{"formula": "CoAu7", "sg": "Fm-3m", "xc": "HSE06", "remark": "not the ground state; doubtful", "net magnetization [Bohr magnetons per atom]": 0.26}
{"formula": "tetragonal Ir-Mn compound IrMn", "sg": "P4/mmm, tetragonal", "case": "+1.2% shear deformation between [110] and [001]", "xc": "BEEF-vdW", "net magnetization [Bohr magnetons per atom]": 0.00}